Simulation summary

We ran non-spin-polarized r2SCAN+rVV10//rev-vdW-DF2 in VASP on the reaction SiF2I* → SiF2* + I* on MnP-type RhSi(011) (remark: the same calculation in rev-vdW-DF2 missed its lab check; these minima needn't be the lowest) and found that its forward barrier from the local minimum just before the transition state is 0.009 eV and its reverse barrier from the local minimum just after the transition state is 0.363 eV.
We ran harmonic transition-state theory on RPBE//rev-vdW-DF2 on cleavage of chlorine from surface-bound SiCl₃I, with SiCl₂I and Cl both staying adsorbed, on C54-TiSi₂(111) terminated by silicon and found that its log10 of the backward rate constant in s⁻¹ (300 °C, per site at unit coverages) is 1.4 and its log10 of the reaction probability per collision from the gas (300 °C) is -13.8.
When an O atom (of a hydroxyl; neighbours Ga at 1.97 Å (which has 5 O), In at 2.15 Å (6 O); H at 0.975 Å; 0.98 Å from the defect) at interstitial H (charge -1; as a hydroxyl; nearest metals Zn at 2.2 Å, Zn at 2.3 Å, Ga at 2.4 Å, In at 2.7 Å and In at 3.0 Å) in InGaZnO₄ (amorphous) is calculated with HSE06 ΔSCF on r2SCAN geometries (remark: a learned potential made the glass; it may ionize in a larger cell; metals trap two of the electrons, and in HSE06 such forms are almost never as stable as charge +1; includes a lasting rearrangement of the glass; without the cell's charged background, about 0.2 eV higher per unit of positive charge), the core-level O 1s binding-energy shift (relative to its element's mean in the defect-free film) is 1.40 eV.
When the reaction CCHCO* → CHC* + CO* on Ru(10-15) is calculated with rev-vdW-DF2 (remark: not checked against measurements), the reaction energy (each species adsorbed separately) is -1.08 eV.
We ran PBEsol ΔSCF on r2SCAN+rVV10 geometries on a C atom (in CO; bonded to O, and to 2 Si of the surface) of reacted CO (inserted into a surface Si-Si bond) on Si(100)-(2×1) with one OH and one H coadsorbed on each dimer in a non-alternating arrangement along the row (areal coverage of 0.85 per square nanometer) (remark: other products may be lower; less sure, as electrons probably drifted into a level that the hole pulls down) and found that its core-level C 1s binding energy (from the vacuum level of the adsorbate-free surface, calibrated to one measured line) is 289.83 eV.
When boron at an interstitial site in monoclinic hafnium(IV) oxide (total magnetic moment 0 μB for q = +3 and 1 μB for q = +2, metastable configuration at q = +2) is calculated with DD-r2SCAN (remark: one charge is never the lowest (negative U); the host also self-traps holes; such values missed their lab check), the emission width at 0 K (hole capture at charge +2) is 0.55 eV.
We ran r2SCAN on r2SCAN+rVV10 geometries on a surface Al atom (bonded to F and 3 N; 1.6 Å below the surface's top heavy atom; one of 6 alike) of AlN(10-10), with one F on each top Al and one H on each top N and found that its Bader charge of Al (ground state) is 2.43 e and its Bader charge of Al (with the core hole, counting its charge) is 2.80 e.
We ran transition-state theory on optB88-vdW//r2SCAN+rVV10 on the reaction C-H* + RuO4 → C-(RuO4·H)* at a full inhibitor layer of butyltrihydroxysilane (bound by Si(nBu)(OH)3 → SiC4H11O3* + H*; 2.8 per nm²) on methylated a-SiO₂ representing SiOCH, with surface densities of 2.8 nm⁻² for Si-CH₃ and 1.4 nm⁻² for OH (cell footprint 1.45 nm², gas pressure set to 10 Pa) (remark: not checked against measurements; an unconfirmed saddle; one patch of a glass that a learned potential made; the slab may have a lower form; with estimated vibrations) and found that its log10 of the rate constant of the reaction from the adsorbed state in s⁻¹ (250 °C) is -2.5.
We ran HSE06 on the complex formed by a substitutional silicon impurity at the zinc site and a vacancy on the zinc sublattice in zincite (zinc monoxide) (charge +2, spin 1, about Cs symmetry, nucleus: Zn with 4 O at 1.94 to 2.00 Å, 2.0 Å from the atom with the most spin, mean of 2 alike, the lower in isotropic coupling's size of 2 such) and found that its quadrupole coupling eQVzz/h of ⁶⁷Zn is 16.0 MHz, its field-gradient asymmetry η is 0.32, its net spin on the atom (in its Voronoi cell) is 0.006 electrons, its net s spin on the atom (in its PAW sphere) is -0.005 electrons, its net p spin on the atom (in its PAW sphere) is -0.006 electrons and its net d spin on the atom (in its PAW sphere) is 0.017 electrons.
When tetragonal SnNi₂Sc₂ (P4/mbm, tetragonal) (relaxed using the r2SCAN functional) is calculated with r2SCAN, the mean Fermi velocity is 4.75 ×10⁵ m/s.
When the gas-phase dissociative ionization e⁻ + Zr(OEt)3 → Zr(OEt)2⁺ + OEt + 2 e⁻ is calculated with B2GP-PLYP-D3(BJ)//ωB97X-D3(BJ) (remark: not checked against measurements; a structure keeps a stray imaginary mode), the thermochemical threshold energy at 0 K is 10.83 eV.
When the third intermediate in the aqueous cleavage of the Si-N bond of SiF3-N(SiH3)2 (a cluster model of silicon nitride) by two HF (3 further explicit waters, etchant at 1 mol/L, its parts already together, associative path; at this point: adduct) is calculated with B3LYP-D4/C-PCM, the Si-N distance (bond to the leaving group) is 1.992 Å, the Si-O distance (new bond) is 1.851 Å and the angle between the new bond and the bond to the leaving group is 87 degrees.